Simulation summary

| compound | theory | Stark dipole along z [D] |
|---|---|---|
| OV (q = 0) in zinc-blende SiC with Ge in three cap positions and strain components (+0.3%, +0.3%, −2%) | ΔSCF r2SCAN with Berry-phase dipoles | -0.329 |
| NV⁻ center in diamond with one Ge atom at a side site under (+2, +2, +2)% strain | ΔSCF r2SCAN with Berry-phase dipoles | 1.51 |